{"formula": "Ge", "case": "interstitial Cu (Cu_i), charge +1", "xc": "HSE06", "remark": "rough, as an atom is too loosely held to be harmonic; rough, as it relaxed to another structure than r2SCAN's; that move may be an artifact of one k-point", "spring constant for stretching between copper and the closest germanium atom [eV/Å²]": 2.8, "radial force constant kr between Cu and each of the 2nd to 4th closest neighbouring Ge atoms [eV/Å²]": 2.2, "Cu–Ge stretching force constant for the 5th to 7th nearest Ge atoms [eV/Å²]": 0.8, "Cu–Ge stretching force constant for the 8th to 10th nearest Ge atoms [eV/Å²]": 0.7}